Ti(C6H6)2/Si2H6 thermal ALD of Ti5Si3 (Ti(C6H6)2 dosed first) on Si/Ti-terminated Ti5Si3(0001), doses: 10 Pa for 2 s then 100 Pa for 10 s, with 5 s purges by a mean-field microkinetic model on rev-vdW-DF2 (worse than guessing on published processes) (remark: this model missed its lab check; growth from the precursor alone may be false; the model has no sink for the precursor's carbon, so any that stays limits growth; no growth of Ti5Si3; that may be false, as this functional puts deposition too far uphill) -> net Si atom uptake per ALD cycle at 200 °C 0.039 atoms/nm², net Ti atom uptake per ALD cycle at 200 °C 0.019 atoms/nm²
thermal ALD of ZrSi2 on Si-terminated ZrSi2(021) (axes c < a < b) from Zr(CH3)2Cp2, then Si2Cl6, then H2, doses: 10 Pa for 2 s then 100 Pa for 10 s then 100 Pa for 10 s, with 5 s purges by a mean-field microkinetic model on r²SCAN+rVV10//rev-vdW-DF2 (worse than guessing on published processes) (remark: this model missed its lab check; the model has no sink for the precursor's carbon, so any that stays limits growth; no growth of ZrSi2, with solid SiC favoured; that may be false, as this functional puts deposition too far uphill) -> net Si atom uptake per ALD cycle at 100 °C 0.00 atoms/nm², net Zr atom uptake per ALD cycle at 100 °C 0.00 atoms/nm², net Si atom uptake per ALD cycle at 400 °C 0.00 atoms/nm², net Zr atom uptake per ALD cycle at 400 °C 0.00 atoms/nm²